First-principles data

At the PBEsol level, Mn4Co8Pb3Si in #166 shows a magnetic moment per atom of 1.26 μB per atom.

At the PET-OMat-S (machine-learned potential) level, Cu3NbS3Se in #160 shows a frequency of the lowest Γ-point optical mode (negative values denote imaginary frequencies) of 83.17 cm-1.